Calculated properties

[harmonic transition-state theory on rev-vdW-DF2] the reaction CH2CO* + O* → CHCO* + OH* on Rh(111) (remark: this method missed its lab check on barriers; a lower path, on which other bonds change too, may exist): log10 of the site-normalized forward rate constant in s⁻¹ at unit coverages, 200 °C = 0.5, log10 of the site-normalized forward rate constant in s⁻¹ at unit coverages, 300 °C = 2.8, log10 of the site-normalized forward rate constant in s⁻¹ at unit coverages, 400 °C = 4.5, log10 of the site-normalized backward rate constant in s⁻¹ at unit coverages, 300 °C = 2.6
[harmonic transition-state theory on optB88-vdW//rev-vdW-DF2] reaction IrCp(CO)* → Ir(Cp)* + CO* on Ir(211) (remark: the same calculation in rev-vdW-DF2 missed its lab check on barriers): log10 of the forward rate coefficient in s⁻¹ at 200 °C = 7.2, log10 of the forward rate coefficient in s⁻¹ at 300 °C = 8.3, log10 of the forward rate coefficient in s⁻¹ at 400 °C = 9.0, log10 of the site-normalized backward rate constant in s⁻¹ at unit coverages, 300 °C = 3.3
[harmonic transition-state theory on RPBE//rev-vdW-DF2] transfer of PF₃ from adsorbed Ni(PF₃) to the Ni/Si-terminated NiSi(111) surface, leaving Ni*: log10 of the forward rate coefficient in s⁻¹ at 200 °C = 1.5, log10 of the forward rate coefficient in s⁻¹ at 300 °C = 3.4, log10 of the forward rate coefficient in s⁻¹ at 400 °C = 4.8, log10 of the site-normalized backward rate constant in s⁻¹ at unit coverages, 300 °C = 11.0
[harmonic transition-state theory on optB88-vdW//rev-vdW-DF2] SiH₃N(CH₃)₂* → SiH₂N(CH₃)₂* + H* on the Si-terminated TaSi₂(101̄2) surface (remark: the same calculation in rev-vdW-DF2 missed its lab check on barriers): log10 of the forward rate coefficient in s⁻¹ at 200 °C = 12.4, log10 of the forward rate coefficient in s⁻¹ at 300 °C = 12.6, log10 of the forward rate coefficient in s⁻¹ at 400 °C = 12.7, log10 of the site-normalized backward rate constant in s⁻¹ at unit coverages, 300 °C = 7.6, reactive sticking coefficient at 300 °C (log10) = 0.0
[harmonic transition-state theory on rev-vdW-DF2] reaction Ti(N(CH3)2)3(Cp)* + H* → Ti(N(CH3)2)2(Cp)* + HN(CH3)2* on Al-terminated γ-TiAl(110) (remark: this method missed its lab check on barriers; only an estimate, as no saddle converged): log10 of the site-normalized forward rate constant in s⁻¹ at unit coverages, 200 °C = -1.0, log10 of the site-normalized forward rate constant in s⁻¹ at unit coverages, 300 °C = 1.3, log10 of the site-normalized forward rate constant in s⁻¹ at unit coverages, 400 °C = 2.9, log10 of the site-normalized backward rate constant in s⁻¹ at unit coverages, 300 °C = -7.0
[harmonic transition-state theory on r²SCAN+rVV10//rev-vdW-DF2] reaction Si(CH3)3(OC(CF3)(CHC(CF3)(O)))* → hfac* + Si(CH3)3* on Cu(111), hfac: hexafluoroacetylacetonate (remark: the same calculation in rev-vdW-DF2 missed its lab check on barriers): log10 of the forward rate coefficient in s⁻¹ at 200 °C = -3.1, log10 of the forward rate coefficient in s⁻¹ at 300 °C = -0.3, log10 of the forward rate coefficient in s⁻¹ at 400 °C = 1.7, log10 of the site-normalized backward rate constant in s⁻¹ at unit coverages, 300 °C = 3.1, reactive sticking coefficient at 300 °C (log10) = -6.4
[harmonic transition-state theory on r²SCAN+rVV10//rev-vdW-DF2] HCN* → CH* + N* on the Si-terminated Mo₃Si(110) surface (remark: the same calculation in rev-vdW-DF2 missed its lab check on barriers): log10 of the forward rate coefficient in s⁻¹ at 200 °C = 3.4, log10 of the forward rate coefficient in s⁻¹ at 300 °C = 5.1, log10 of the forward rate coefficient in s⁻¹ at 400 °C = 6.4, log10 of the site-normalized backward rate constant in s⁻¹ at unit coverages, 300 °C = 5.6, reactive sticking coefficient at 300 °C (log10) = 0.0
[harmonic transition-state theory on r²SCAN+rVV10//rev-vdW-DF2] the reaction W(N(CH3)2)* → W(CH3NCH2)* + H* on W(110) (remark: the same calculation in rev-vdW-DF2 missed its lab check on barriers): log10 of the forward rate coefficient in s⁻¹ at 200 °C = 7.4, log10 of the forward rate coefficient in s⁻¹ at 300 °C = 8.5, log10 of the forward rate coefficient in s⁻¹ at 400 °C = 9.2, log10 of the site-normalized backward rate constant in s⁻¹ at unit coverages, 300 °C = -0.8
[harmonic transition-state theory on r²SCAN+rVV10//rev-vdW-DF2] the reaction CH3O* → CH3* + O* on Si-terminated C49-TiSi2(021) (axes a < c < b) (remark: the same calculation in rev-vdW-DF2 missed its lab check on barriers): log10 of the forward rate coefficient in s⁻¹ at 200 °C = -4.5, log10 of the forward rate coefficient in s⁻¹ at 300 °C = -1.5, log10 of the forward rate coefficient in s⁻¹ at 400 °C = 0.7, log10 of the site-normalized backward rate constant in s⁻¹ at unit coverages, 300 °C = -12.2
[harmonic transition-state theory on r²SCAN+rVV10//rev-vdW-DF2] CHNH₂* → NH₂* + CH* on Ni-terminated δ-Ni₂Si(100) (b < a < c) (remark: the same calculation in rev-vdW-DF2 missed its lab check on barriers): log10 of the forward rate coefficient in s⁻¹ at 200 °C = -1.7, log10 of the forward rate coefficient in s⁻¹ at 300 °C = 0.9, log10 of the forward rate coefficient in s⁻¹ at 400 °C = 2.8, log10 of the site-normalized backward rate constant in s⁻¹ at unit coverages, 300 °C = -3.1
[harmonic transition-state theory on RPBE//rev-vdW-DF2] reaction Ru(cod)(CO)2* → Ru(CO)2* + cod* on Ru(0001), cod: 1,5-cyclooctadiene (remark: a much lower path may exist; DFT didn't follow the whole path; the saddle is mainly another motion than the bond's breaking): log10 of the forward rate coefficient in s⁻¹ at 200 °C = -7.8, log10 of the forward rate coefficient in s⁻¹ at 300 °C = -3.9, log10 of the forward rate coefficient in s⁻¹ at 400 °C = -1.2, log10 of the site-normalized backward rate constant in s⁻¹ at unit coverages, 300 °C = 1.3
[harmonic transition-state theory on rev-vdW-DF2] the reaction Al(dmap)(CH3)2* → Al(CH3)2* + dmap* on Al-terminated θ-CuAl2(001), dmap: 1-dimethylamino-2-propoxide (remark: this method missed its lab check on barriers): log10 of the forward rate coefficient in s⁻¹ at 200 °C = 2.5, log10 of the forward rate coefficient in s⁻¹ at 300 °C = 4.2, log10 of the forward rate coefficient in s⁻¹ at 400 °C = 5.4, log10 of the site-normalized backward rate constant in s⁻¹ at unit coverages, 300 °C = 6.3, reactive sticking coefficient at 300 °C (log10) = -0.6
[harmonic transition-state theory on RPBE//rev-vdW-DF2] SiF₃I* → SiF₂I* + F* on the Si-terminated CoSi₂(111) surface (remark: a lower path, on which other bonds change too, may exist; the reactant is unbound in this method, so this means little): log10 of the forward rate coefficient in s⁻¹ at 200 °C = -1.9, log10 of the forward rate coefficient in s⁻¹ at 300 °C = 0.5, log10 of the forward rate coefficient in s⁻¹ at 400 °C = 2.3
[harmonic transition-state theory on optB88-vdW//rev-vdW-DF2] reaction Al(CH3CH(CH2)CH3)(Cp)* → Al(Cp)* + CH3CH(CH2)CH3* on Al-terminated Al3Ta(110) (remark: the same calculation in rev-vdW-DF2 missed its lab check on barriers; an earlier saddle may be higher): log10 of the forward rate coefficient in s⁻¹ at 200 °C = 8.3, log10 of the forward rate coefficient in s⁻¹ at 300 °C = 9.1, log10 of the forward rate coefficient in s⁻¹ at 400 °C = 9.7, log10 of the site-normalized backward rate constant in s⁻¹ at unit coverages, 300 °C = 9.9
[harmonic transition-state theory on r²SCAN+rVV10//rev-vdW-DF2] Mo(NH)(CO)₂* dissociation to Mo(NH)(CO)* + CO* on β-Mo₂N(001) (Mo/N termination) (remark: the same calculation in rev-vdW-DF2 missed its lab check on barriers): log10 of the forward rate coefficient in s⁻¹ at 200 °C = 6.3, log10 of the forward rate coefficient in s⁻¹ at 300 °C = 7.3, log10 of the forward rate coefficient in s⁻¹ at 400 °C = 8.1, log10 of the site-normalized backward rate constant in s⁻¹ at unit coverages, 300 °C = 7.5
[harmonic transition-state theory on rev-vdW-DF2] the reaction SiF4* → SiF3* + F* on Mo(110) precovered with 14.3 Si per nm², 1.12 nm² cell (remark: this method missed its lab check on clean surfaces' barriers): log10 of the forward rate coefficient in s⁻¹ at 200 °C = 2.3, log10 of the forward rate coefficient in s⁻¹ at 300 °C = 3.9, log10 of the forward rate coefficient in s⁻¹ at 400 °C = 5.1, log10 of the site-normalized backward rate constant in s⁻¹ at unit coverages, 300 °C = 3.0, reactive sticking coefficient at 300 °C (log10) = -9.3